According to DFT (LDA), Rb2PdSeS [C2/m] (remark: doubtful) has a conduction-band effective mass of 0.66 m₀.
According to DFT (LDA), tetragonal MoKLiO4 [I-4] (remark: doubtful) has a conduction-band effective mass of 2.57 m₀.
According to r2SCAN+D3(BJ)-ATM, rhombohedral ZnSiSe3 [R-3] has a conduction-band effective mass of 0.13 m₀.
According to r2SCAN+D3(BJ), monoclinic Te4As3PSe2 [Cm] has a conduction-band effective mass of 0.12 m₀.
At the DFT-PBEsol level, monoclinic TiHfMg2N4 [P2/m] (remark: doubtful) shows a conduction-band effective mass of 0.38 m₀.
At the DFT-PBEsol level, Cs4SeTe [P4/mmm] shows a conduction-band effective mass of 0.32 m₀.
According to DFT-r2SCAN, tetragonal Ga2Sc2YN5 [I4/mmm] (remark: doubtful) has a conduction-band effective mass of 0.34 m₀.
At the HISS level, trigonal Zn6S3Se2Te [P3m1] shows a conduction-band effective mass of 0.19 m₀.
At the HSE12 level, AgMg2BO4 [I-42m] shows a conduction-band effective mass of 0.38 m₀.
According to rev-vdW-DF2, orthorhombic PbNa2Br4 [Cmmm] has a conduction-band effective mass of 0.52 m₀.
At the TASK level, trigonal TiSi2C3 [P3m1] (remark: doubtful) shows a conduction-band effective mass of 1.06 m₀.
At the DFT-HSE06 level, Ni2SnO4 [Fd-3m] (remark: not the ground state) shows a conduction-band effective mass of 0.31 m₀.
At the DFT-r2SCAN level, monoclinic ZrLiCsBr4Cl2 [C2] (remark: doubtful) shows a conduction-band effective mass of 3.61 m₀.
According to rVV10, trigonal Ga5In3Se5S3 [P3m1] has a conduction-band effective mass of 0.08 m₀.
According to DFT-PBEsol, orthorhombic Al2In3P4Sb [Imm2] has a conduction-band effective mass of 0.10 m₀.
According to mBEEF, tetragonal VY2AsO8 [I-4m2] has a conduction-band effective mass of 2.33 m₀.